Simulation summary

Crystal	Symmetry	System	Theory	Result	expt.
yttria (001)	P-421c, No. 114	film 5.9 angstroms in thickness	MACE-MPA-0 (machine-learned potential)	E_surf 1.22 J m-2	Y2O3 (cubic, Ia-3): mean surface energy 1.66 J/m² (surface enthalpy)
Pb2Be2MgS5	C2/m, No. 12	-	DFT (PBEsol)	theoretical minimum direct energy gap 0.917 eV	-
Cd2MgZnCl8	-	sheet	revPBE+D3	E_vac − E_VBM 7.98 eV	-
ScInO3	R-3	-	r2SCAN meta-GGA	cell parameter a 5.432 Å; c 14.44 Å	-